Crystal; Symmetry; Case; Method; Density of states within about 0.4 eV of the Fermi level [states/eV per atom]; Spin polarisation near the Fermi level [%]; Largest spin moment on one atom [μB]
Na2FeCdAs2; No. 115; FM state; r2SCAN meta-GGA; 0.372; -65.63; 3.287